Computed values

| Formula | Symmetry | Method | Density ρ [g/cm3] | Mean distance to the closest neighbouring atom [Å] | Cell parameter a [Å] | Closest interatomic contact involving lead [Å] | lab value |
|---|---|---|---|---|---|---|---|
| ThPb | Pm3̄m, no. 221 | r²SCAN | 11.99 | 3.406 | 3.933 | 3.406 | ThPb (tetragonal, related to α-ThSi2, I41/amd): density = 12.51 g/cm³ (X-ray density, X-ray powder diffraction) |